Q: What does PBEsol give for a single Mg adatom at an A step (with a square microfacet) of Hf(0001)?
A: The adatom energy at the step bottom relative to the terrace is -0.376 eV.

Q: What does RPBE give for a single Ru adatom at a type-A step edge (square microfacet) of Re(0001)?
A: The adatom energy at the step bottom relative to the terrace is -1.022 eV.